Calculated properties

When the Rh 3d core level of LaRh4O8 (space group R-3m) (reference: rhodium, in space group 225) is calculated with r2SCAN, the binding energy from the Fermi level is 308.12 eV, the binding energy shift is 0.92 eV, the initial state part of the shift is 0.15 eV and the screening part of the shift is 0.76 eV.